First-principles data

When ScNbO4 (scandium niobate) (space group Cmmm, No. 65) is calculated with PBE, the lattice constant a is 6.693 Å, the b-axis length is 6.906 Å, the c lattice constant is 3.129 Å, the density is 4.635 g/cm3 and the mean distance to the closest neighbouring atom is 2.004 Å.
We ran PBEsol on MnCo4Ni3 (space group P-4m2, No. 115) (uniaxial [001] strain of +1%) and found that its lattice constant a is 3.493 Å, its c lattice constant is 6.973 Å, its density is 9.110 g/cm3, its mean distance to the closest neighbouring atom is 2.435 Å, its shortest Co–neighbor distance in the first coordination shell is 2.412 Å and its maximum distance from Co to its first-shell neighbors is 2.525 Å.
We ran PBEsol on Co2NiSi6 (space group P-3m1, No. 164) and found that its lattice constant a is 3.773 Å, its c lattice constant is 9.192 Å, its density is 5.056 g/cm3, its mean distance to the closest neighbouring atom is 2.283 Å, its shortest Si–neighbor distance in the first coordination shell is 2.263 Å and its maximum distance from Si to its first-shell neighbors is 2.685 Å.
We ran PBEsol on TiSiO4 (space group C2) (+1% biaxial strain in the (001) plane) and found that its lattice constant a is 5.654 Å, its b-axis length is 9.793 Å, its c lattice constant is 8.992 Å, its density is 1.867 g/cm3, its mean distance to the closest neighbouring atom is 1.670 Å and its shortest Ti–neighbor distance in the first coordination shell is 1.800 Å.